First-principles data

LDA on r2SCAN+rVV10 geometries gives an unsupported (-111) nanosheet comprising 5 cationic layers of m-Hf0.5Zr0.5O2 (P21/c) (alternating Hf and Zr planes, 4 O per surface per 44 Å² cell replaced by 2 F each) (remark: not checked against measurements) a vacuum-level difference ΔE_vac between the two sides (absolute value) of 0.02 eV.